First-principles data

* Y2O3 (110)/PbSe (110) heterostructure: r²SCAN+rVV10 with HSE06 band edges (remark: this method missed its lab check) conduction offset (film less substrate) 3.06 eV
* SrCaPd2Ga2 [P-3m1]: r2SCAN daylight through a 10 nm film 46 %
* Ba6RhS [R-3, #148]: r2SCAN field gradient Vzz (Ba) -12.2 ×10²¹ V/m², field gradient's asymmetry (Ba) 0.19, quadrupole coupling size (Ba) 69.7 MHz, highest NQR line (Ba) 35.1 MHz, field gradient Vzz (Rh) -0.68 ×10²¹ V/m², field gradient's asymmetry (Rh) 0.00
* CdZn3Se4 [Amm2, #38], Gd dopant on a Cd site: r²SCAN+rVV10 with HSE06 band edges (remark: 4f levels left out) transition level above valence band (+1/0) 2.01 eV, transition level below conduction band (+1/0) 0.02 eV
* Zr2Co3Ga [P63/mmc, #194]: r²SCAN + SOC orbital moments (spins along c, Zr) -0.006 μB
* Tl2PbHgBr6 [R3, #146]: r²SCAN+rVV10 field gradient Vzz (Hg) 3.09 ×10²¹ V/m², field gradient's asymmetry (Hg) 0.00, quadrupole coupling size (Hg) 28.9 MHz, highest NQR line (Hg) 14.4 MHz
* TaMnRuPt [Pmmm, #47]: r²SCAN + SOC magnetic anisotropy constant 0.39 MJ/m³, magnetic anisotropy energy 0.14 meV per magnetic atom
* LiPbMnCl6 [P-31c]: HSE06 sizes of the largest moments within atomic spheres (Mn) 4.04 μB